Formula & Symmetry & System & Theory & Remark & Result \\
\hline
InGaZnO$_4$ (amorphous, initially bare) after HBr adsorption to a surface coverage of 6.0 per square nanometer & - & reaction HBr(g) → HBr(surface, split or whole), 1.16 nm² supercell & rev-vdW-DF2//r²SCAN+rVV10 & not checked against measurements; a rebuilt layer, which a real surface needn't reach; one patch of a glass that a learned potential made & integral reaction energy at this coverage, averaged from zero coverage -1.86 eV; average ΔE of reaction over the coverage range from 3.4 per nm² to the present coverage -1.30 eV \\
MgO with a hydroxylated (111) face carrying bridging OH at an areal density of 13.1 nm⁻² & - & adsorbed product of the step O-H* + MgCp2 → O-Mg(C5H5)* + CpH, adsorbed at an areal density of 1.09/nm² & r²SCAN on r²SCAN+rVV10 geometries & the product may have lower forms & ΔE$_{vac}$ relative to the adsorbate-free surface 1.74 eV \\
(213) twin grain boundary of β-Sn & - & - & DFT-r2SCAN & not checked against measurements; r2SCAN puts another bulk phase lower; a lower structure may exist; may depend on the cell's size & work of separation per unit area 0.64 J/m² \\
cubic aluminum & #225 & substitutional-interstitial Mn-H pair (Mn on the Al site), 3.35 Å pair in a 108-site cell, 2 host atoms common to both first shells, H–Al coordination number 4 & PBEsol on rescaled r²SCAN geometries & not checked against measurements; takes r2SCAN's k-mesh correction, which is too large for this functional & binding energy E$_b$ (positive values indicate an attractive interaction) 0.035 eV \\
gas-phase dissociation GaCl2(NMe2)⁺ → GaCl2⁺ + NMe2 & - & - & ωB97M-V//ωB97X-D3(BJ) & not checked against measurements & fragmentation energy at 0 K 2.90 eV \\
Si-terminated TiSi(210) (lattice constants b < c < a) with adsorbed SiClI$_2$ & - & - & r²SCAN+rVV10//rev-vdW-DF2 & the same calculation in rev-vdW-DF2 missed its lab check; some starts fell apart, so it may be short-lived & formation energy with HCl(g), SiH$_4$(g), HI(g) and H$_2$(g) as reference species -4.26 eV \\
gaseous CH3C(NH)NH2 & - & - & PBE0-D3(BJ) & - & μ$_D$ 2.96 D; energy of the highest occupied molecular orbital (HOMO) -6.93 eV; calculated HOMO-LUMO gap 6.58 eV; zero-point energy, E$_{ZPE}$ 227.2 kJ mol⁻¹; absolute entropy at 298 K and standard pressure 297 J/(mol K) \\
dried amorphous SiO2, with strained, exposed Si and 1.4 free OH per nm² & - & N atom (in C9H17N2Zr; bonded to 2 C and Zr; N-C 1.44 to 1.45 Å, N-Zr 2.05 Å) of reacted ZrCp(NMe2)3 (split into C9H17N2Zr (on O) and C2H6N (on Si)), coverage 0.69 per nm² & PBEsol ΔSCF on r²SCAN+rVV10 geometries & not checked against measurements; one small patch, and a learned potential made the glass; the surface is metastable, as it has a lower form; other products may be lower & ΔBE(N 1s) relative to N bound to 2 C and Zr in CpZr(NMe2)3 vapor 0.30 eV \\
amorphous HfF4 & - & reaction HfBr* + F* + HBr(g) → HfBr2* + HF(g) at a top Hf atom (originally bonded to 6 F), 1.39 nm² cell & ωB97M-V//r²SCAN+rVV10 & not checked against measurements; one site of one small amorphous model & energy of reaction for ligand uptake 0.25 eV \\
amorphous In-Ga-Zn oxide (In:Ga:Zn = 1:1:4) & - & O atom (of a hydroxyl; neighbours Ga at 1.99 Å (which has 5 O), Zn at 2.01 Å (4 O), Zn at 2.18 Å (5 O); H at 0.979 Å; 0.98 Å from the defect) at interstitial H (charge +1; as a hydroxyl; nearest metals Zn at 2.4 Å, Ga at 2.5 Å, Zn at 2.7 Å, Zn at 2.7 Å and Zn at 2.7 Å), 1 eV broadening, energy scale calibrated to ZnO's measured peak & r²SCAN with half a core hole & such values missed their lab check; a learned potential made the glass; includes a lasting rearrangement of the glass & O K-edge XANES onset energy at σ = 0.25 Mb 533.81 eV; E$_{centroid}$ (O K-edge XAS, 528–548 eV) 540.59 eV; energy position of peak 1 of 2 in the O K-edge X-ray absorption near-edge structure 536.1 eV; energy of the 2nd of 2 maxima in the oxygen K-edge X-ray absorption spectrum 541.1 eV \\
one added water molecule (whole or as two hydroxyls) in amorphous In-Ga-Zn oxide (In:Ga:Zn = 3:2:1) & - & at a site beside a void where it rests at charge 0 as two hydroxyls, with O bonded to Ga at 1.88 Å, In at 2.24 Å, and O bonded to Ga at 1.98 Å, In at 2.19 Å, In at 2.37 Å, Fermi level at the conduction band minimum, against water vapour & HISS & a learned potential made the glass; not checked against measurements, and a related check on crystals missed; without dispersion; one site in one model & E^f (q = 0) -1.35 eV \\
β-ZrF$_4$(100) decorated with a single ZrF$_4$ unit & - & reaction Zr(C2H5)2* + 2 F* → ZrF2(C2H5)2(g) at the added Zr atom (originally bonded to 6 F), 1.54 nm² supercell & HSE06-D3(BJ)//r²SCAN+rVV10 & not checked against measurements & energy change on desorption of the etch product 2.27 eV \\